Calculated properties

GeSi3 in Pmn21 by PBEsol (remark: doubtful) → mean electron effective mass 0.26 electron masses
CoNi2Cu2 in I4/mmm by PBE → density of states within about 0.2 eV of the Fermi level 1.307 states/eV per atom, spin polarisation near the Fermi level -67.76 %, largest spin moment on one atom 1.647 μB